homogeneous gas reaction in which Rh(CH$_{2}$CHCH$_{2}$)(CO) oxidatively adds HCl to afford RhH(CH$_{2}$CHCH$_{2}$)Cl(CO); PBE0-D3(BJ)//ωB97X-D3(BJ) (remark: the same calculation in ωB97M-V missed its lab check on transition metals' reaction enthalpies); reaction enthalpy at 298 K -100.0 kJ/mol
gas-phase reaction Ru(CH2CHCH2)2(cod) → Ru(cod) + CH2CHCH2CH2CHCH2, cod: 1,5-cyclooctadiene; ωB97M(2)//PBE0-D3(BJ) (remark: not checked against measurements); reaction enthalpy at 298 K 324.5 kJ/mol
formation of RuH(dmbd)I(CO)$_{2}$ by gas-phase oxidative addition of HI to Ru(dmbd)(CO)$_{2}$, dmbd: 2,3-dimethylbutadiene; PW6B95-D3(BJ)//ωB97X-D3(BJ) (remark: the same calculation in ωB97M-V missed its lab check on transition metals' reaction enthalpies; a species has a lower, rearranged form; the path may end in a higher isomer of the product); reaction enthalpy at 298 K -143.5 kJ/mol
gas-phase reaction Hf(MeCp)(NMe2)3 → Hf(MeCp)H(NMe2)2 + MeN=CH2; ωB97M-V//PBE0-D3(BJ) (remark: not checked against measurements); reaction enthalpy at 298 K 177.4 kJ/mol; Gibbs energy of reaction at 298 K and 1 bar 127 kJ/mol; Gibbs energy of reaction at 500 K and 1 bar 91 kJ/mol; Gibbs energy of reaction at 700 K and 1 bar 54 kJ/mol